DFT results

Within ωB97M-V//ωB97X-D3(BJ), the gas-phase dissociative ionization e⁻ + MnEt(CO)4 → Mn(CO)4⁺ + C2H5 + 2 e⁻ (remark: not checked against measurements; far from the other functionals; a ground state's spin is unsure) is found to have a thermochemical threshold at 0 K of 9.14 eV.
Within HSE06 on r2SCAN+rVV10 geometries, Eu-substituted Pbca ZrO$_{2}$ (antipolar orthorhombic), Eu/(all cations) = 12.5%, compensating O vacancy site fraction = 3.12% (stress-free, Zr$_{28}$Eu$_{4}$O$_{62}$ SQS supercell, one configuration) (remark: not checked against measurements; 4f levels left out) is found to have a calculated E$_{gap}$ (counting any defect levels) of 5.23 eV.